First-principles data

Cs4MgAsP (space group R3m, #160) by r²SCANh => formation energy referenced to the R-3m phases of Cs4MgAs2 and Cs4MgP2 0.614 meV/atom